Calculations on the reaction Bi (adatom) + As (top layer) → Bi (top layer) + As (adatom) (an adatom's exchange into the top layer) on unpassivated clean AlAs(110) surface (1.36 nm² simulation cell) with rev-vdW-DF2//r2SCAN+rVV10 (remark: not checked against measurements) yield a net energy change on reaction, ΔE of 0.89 eV.
Calculations on the reaction SiH3CH3(g) → SiH3* + CH3* (dissociative adsorption) at neighbouring atoms of two dimers in one row (bare Si and bare Si) on Si(001)-(2×1):H surface, apart from the reacting sites (2.36 nm² simulation cell) with transition-state theory on rev-vdW-DF2//r2SCAN+rVV10 (remark: r2SCAN+rVV10 missed its lab check on barriers) yield a log10 r (r in s⁻¹ per free site), from the gas phase at 1 Torr and 400 °C of -3.0, a log10 r (r in s⁻¹ per free site), from the gas phase at 1 Torr and 600 °C of -1.9, a log10 r (r in s⁻¹ per free site), from the gas phase at 1 Torr and 800 °C of -1.2, a log10 r (r in s⁻¹ per free site), from the gas phase at 1 Torr and 1000 °C of -0.6, a log10 of the rate constant in s⁻¹ from the adsorbed state at 400 °C of 4.1 and a log10 of the rate constant in s⁻¹ from the adsorbed state at 600 °C of 5.9.